We ran r²SCAN+rVV10 on SiHCl$_{3}$* on bixbyite Y$_{2}$O$_{3}$(111) fluorinated with 3.1 bridging F per nm² (coverage 0.52 × 10¹⁴ cm⁻², molecular state) (remark: at best metastable, as a reacted form is lower in r2SCAN+rVV10) and found that its closest bonding distance of adsorbate Cl to surface Y is 2.81 angstrom, its closest bonding distance of adsorbate Si to surface O is 1.64 angstrom, its largest-magnitude change in Si-Cl bond length on adsorption (signed) is 0.336 angstrom and its largest-magnitude change in Si-H bond length on adsorption (signed) is -0.003 angstrom. When a Ga atom (bonded to 5 O at 1.88 to 2.06 Å) in amorphous gallium zinc oxide with an atomic Ga:Zn ratio of 5:1 (quenched sample no. 6, free of defects) is calculated with LAK on r²SCAN geometries (remark: such values missed their lab check; a learned potential made the glass), the C_Q (e²qQ/h) of ⁷¹Ga is -5.3 MHz. We ran r²SCAN+rVV10 on the etch step (*Ge)GeCl3 + HCl(g) → *GeH + GeCl4(g) (HCl breaking the last Ge-Ge back bond; once the site has reacted with 2 Cl2) on Cl-terminated Si$_{0.5}$Ge$_{0.5}$(100)-(2×1) with one Cl per dimer atom (1.22 nm² cell, at the germanium atom that initially has bonds of 2.17, 2.17 and 2.18 Å to chlorine and 2.57 Å to germanium and loses the 2.57 Å bond) (remark: this method missed its lab check on barriers; includes the strain of a crowded layer; one random arrangement of the alloy) and found that its E$_{act}$ (adsorbed reactants → TS) is 0.64 eV, its transition-state energy relative to the separated reactants is 0.43 eV and its ΔE$_{overall}$ (maximum of later-state minus earlier-state energy, incl. desorption) is 0.64 eV. We ran transition-state theory on RPBE//r²SCAN+rVV10 on the reaction GeH3SiH3(g) + H* → GeH3* + SiH4(g) (exchange with a surface group; the molecule's Ge atom gives one of its own H atoms to the leaving group, and takes the surface's) at a surface Ge atom on H/Ge(111) (lateral cell area of 1.25 nm²) (remark: not checked against measurements) and found that its log rate (base 10, s⁻¹ per free site) with the gas at 1 Torr as the initial state, at 300 °C is -11.2, its log rate (base 10, s⁻¹ per free site) with the gas at 1 Torr as the initial state, at 400 °C is -9.0 and its log rate (base 10, s⁻¹ per free site) with the gas at 1 Torr as the initial state, at 500 °C is -7.4. We ran r2SCAN on hydrogen solute at the Σ11[1$\bar{1}$0](332) symmetrical tilt grain boundary in face-centered cubic copper (1.20 nm² per solute atom) (remark: not checked against measurements) and found that its energy change on moving the solute from an interstitial site in bulk Cu to its most stable site on either fracture surface is -0.82 eV. We ran G0W0@ωB97X-D3(BJ)//ωB97X-D3(BJ) on gaseous SnCl3(NC4H8) (name: trichloro(pyrrolidino)tin) (remark: not checked against measurements) and found that its binding energy of occupied level 8, counted from the highest, with levels of like energy grouped is 13.5 eV, its binding energy of occupied level 9, counted from the highest, with levels of like energy grouped is 13.7 eV, its binding energy of occupied level 10, counted from the highest, with levels of like energy grouped is 13.9 eV, its binding energy of occupied level 11, counted from the highest, with levels of like energy grouped is 14.5 eV, its binding energy of occupied level 12, counted from the highest, with levels of like energy grouped is 15.4 eV and its binding energy of occupied level 13, counted from the highest, with levels of like energy grouped is 15.9 eV. When an O atom (neighbours Ga at 1.84 Å (which has 4 O), Ga at 1.88 Å (5 O), In at 2.18 Å (5 O)) in amorphous In-Ga-Zn oxide (In:Ga:Zn = 1:2:1) (defect-free, quenched sample 5, 1 eV broadening, energy scale calibrated to ZnO's measured peak) is calculated with r²SCAN with a full core hole (remark: not checked against measurements; a learned potential made the glass), the O K-edge σ$_{abs}$ at peak 1 of 4 is 0.89 Mb, the O K-edge XAS peak cross-section (peak 2 of 4) is 0.95 Mb, the σ$_{abs}$ at the 3rd of 4 O K-edge peaks is 0.64 Mb and the O K-edge XAS peak cross-section (peak 4 of 4) is 0.42 Mb. We ran r²SCAN with semicore states on a Zn atom (bonded to 5 O at 1.99 to 2.29 Å) in amorphous indium zinc oxide with an atomic In:Zn ratio of 1:2 (quenched sample no. 6, free of defects) (remark: such values missed their lab check; a learned potential made the glass; the sign means little, as η is near 1) and found that its ⁶⁷Zn quadrupolar coupling constant C_Q is 12.3 MHz. When a surface Hf atom (bonded to 6 O, and to Cl of the adsorbate; 1.8 Å below the adsorbate-free surface's top heavy atom; one of 2 alike) beside intact adsorbed SiMeCl3 on ($\bar{1}$11)-oriented monoclinic HfO$_{2}$ after surface hydroxylation (2.3 × 10¹⁴ terminal and 2.3 × 10¹⁴ bridging OH groups/cm²) (coverage 0.76 × 10¹⁴ cm⁻²) is calculated with PBEsol ΔSCF on r²SCAN+rVV10 geometries (remark: its lab check passed, but had no case like this; at best metastable, as a reacted form is lower; less sure for a transition metal in a compound), the Hf 4f7/2 binding energy shift relative to the substrate peak is 0.05 eV. We ran RPBE ΔSCF on r²SCAN+rVV10 geometries on an I atom (bonded to Hf; one of 2 alike) of intact adsorbed HfI4 on clean Si-Co-Si trilayer-terminated CoSi$_{2}$(111) (coverage 0.91 × 10¹⁴ cm⁻²) (remark: not checked against measurements; at best metastable, as a reacted form is lower) and found that its ΔBE(I 3d5/2) vs. I bonded to Hf in HfI$_{4}$(g) (adsorbate-free surface work function Φ added) is -1.78 eV. We ran r²SCAN+rVV10 on a 6-atom Ti cluster on bare GaN(10-10) (lowest form found, unreacted with the surface) (remark: this method missed its lab check; the intact adatom is only metastable; a larger cell may hold a lower, longer shape; rests on an intact structure that is metastable against reacting with the surface) and found that its per-atom dissociation energy of the supported cluster into isolated adatoms is -0.02 eV and its binding energy of one atom to the rest of the adsorbed cluster, relative to an isolated adatom (positive if bound) is 0.10 eV. We ran rev-vdW-DF2//r²SCAN+rVV10 on the etch step (*NH)2(*O)SiF + HF(g) → (*NH)2SiF2 + *OH (HF breaking the Si-O back bond) on amorphous Si$_{2}$N$_{2}$O with NH$_{2}$, OH and NH surface densities of 1.7, 3.4 and 3.4 nm⁻², respectively (1.18 nm² cell, at the silicon atom that initially has bonds of 1.59 Å to fluorine, 1.64 Å to oxygen and 1.69 and 1.71 Å to nitrogen and loses the 1.64 Å bond) (remark: not checked against measurements; one patch of a glass that a learned potential made; one site of one small amorphous model; the surface is metastable, as it has a lower form) and found that its reactant adsorption energy (negative if bound) is -0.93 eV.